Within N12, ordered In0.5Sc0.5N (#164) (P-3m1 ordering, 25% unlike pairs) is found to have a mean atomic volume of 13.8 Å3/atom.
CO2 (R-3c) was studied in r2SCAN+D3(BJ), where its density ρ equals 1.750 g/cm³ and its mean NN distance equals 1.160 Å. Experimentally, CO2 (solid, Pa-3) has a density of 1.56 g/cm³ (solid).
Within r2SCAN+rVV10, Sr3Pd (P6322) is found to have a mean atomic volume of 42.5 Å3/atom.
Mg2ZnHgSe4 (#8) (-2% [100] uniaxial strain) was studied in DD-PBE0, where its calculated minimum vertical band gap equals 2.020 eV.
Within HSE12s+SOC, HfZr3Sb2P2 (#156) (-1.5% equibiaxial strain in (10-10)) is found to have a mean density of states in a window of roughly ±0.2 eV centred on EF of 0.192 states/eV per atom.
silicon ditelluride (#140) was studied in r2SCAN-L (remark: doubtful), where its mean density of states in a window of roughly ±0.2 eV centred on EF equals 0.258 states/eV per atom.
Rb2PuO2Cl4 (#12) (+2.4% equibiaxial strain in (001)) was studied in PBEsol, where its largest atomic spin magnetic moment equals 1.627 μ_B, its strain-induced change in total energy equals 2.095 meV per atom and its mean in-plane normal stress in the tension-positive convention equals 0.502 GPa.
KAgCl3 (#167) (initialized in the R-3c phase) was studied in AM05, where its mean density of states in a window of roughly ±0.2 eV centred on EF equals 0.270 states/eV per atom.